DFT results

Crystal & System & Theory & Remark & Result \\
\hline
amorphous HfO$_{2}$ surface bearing 6.7 OH groups per nm² & inhibitor layer of trichloro(propyl)silane (bound by Si(nPr)Cl3 + H* → SiC3H7Cl2* + HCl), simulation cell cross-section 1.19 nm² & r2SCAN+rVV10 & this method missed its lab check on layers' densities and losses; one patch of a glass that a learned potential made & incremental reaction energy per molecule from 0 to 0.8 molecules per nm² -1.02 eV; incremental reaction energy per molecule from 0.8 to 1.7 molecules per nm² -0.82 eV; incremental reaction energy per molecule from 1.7 to 2.5 molecules per nm² -0.50 eV; incremental reaction energy per molecule from 2.5 to 3.3 molecules per nm² -0.06 eV \\
non-crystalline In-Zn oxide of metal composition In:Zn = 1:1 & O atom (bonded to 3 In and 1 Zn at 1.91 to 2.26 Å), defect-free, melt-quenched sample 4 & HSE06 on r2SCAN geometries & such values missed their lab check; a learned potential made the glass & ¹⁷O NMR quadrupolar coupling parameter C_Q 2.08 MHz \\
Cu (111), bare & reaction [C2H5O]* + Hf(MeCp)2Me(OMe) → Me* + [C2H5O]Hf(MeCp)2(OMe) (Hf(MeCp)2Me(OMe) = methoxo(methyl)bis(methylcyclopentadienyl)hafnium) at a full inhibitor layer of ethanol (bound by EtOH → C2H5O* + ½ H2; 4.7 per nm²), less one molecule per cell,, simulation cell cross-section 1.48 nm² & r2SCAN+rVV10 & not checked against measurements & reaction energy to the adsorbed products, relative to the separated reactants -1.35 eV; reaction energy to the fully separated products, referenced to the separated reactants -0.54 eV \\
interstitial H near the interface of orthorhombic HfO2(100) on amorphous SiO2 & 0.8 Å into the amorphous SiO2 from interface 2, bonded to 1 O at charge +1, bonded to 2 Hf at charge -1 & DFT-r2SCAN & one site in one model; the H stays a proton, with its electrons on the stack's own atoms; its depth differs with its charge; the same calculation in HSE06 missed its lab check & effective correlation energy U for defect charge q = 0 -3.00 eV \\
cadmoselite (CdSe) & silicon interstitial ($\mathrm{Si_{i}}$) & DD-RSH-CAM & - & d$_{NN}$(Si–Se) at q = +2 2.53 Å; d$_{NN}$(Si–Se) at q = 0 2.36 Å \\
lone silicon adatom on monolayer MoS$_{2}$ & - & r2SCAN+rVV10 & not checked against measurements; functionals disagree on its spin & adatom adsorption energy E$_{ads}$ (gas-phase atom as zero, negative if bound) -1.523 eV \\
Lu-doped wurtzite GaN with Lu on 33.3% of cation sites & zero pressure, single Ga$_{32}$Lu$_{16}$N$_{48}$ SQS realization, uniform (no nucleation or domain walls) switching through the layered hexagonal structure & r2SCAN+rVV10 & this method missed its lab check; real films switch at far lower fields & intrinsic switching field from the maximum slope of the energy path, forward 22.1 MV/cm; intrinsic switching field from the maximum slope of the energy path, backward 22.1 MV/cm \\
amorphous In-Zn oxide (In:Zn = 1:3) & O atom (bonded to 1 In and 3 Zn; 3.75 Å from the defect) at an O vacancy holding two H (charge +2; as one H on metal and a hydroxyl; the missing O was bonded to 1 In and 3 Zn; nearest metals Zn at 2.0 Å, Zn at 2.3 Å, Zn at 2.4 Å, In at 2.4 Å and Zn at 3.2 Å) & DFT-r2SCAN & not checked against measurements; a learned potential made the glass; without the cell's charged background, about 0.2 eV higher per unit of positive charge; with the core hole its sign may differ & O 1s binding energy shift in the initial-state approximation, relative to the O mean in the pristine film 0.03 eV; initial-state O 1s core-level binding energy shift relative to the same atom in the defect-free structure 0.17 eV \\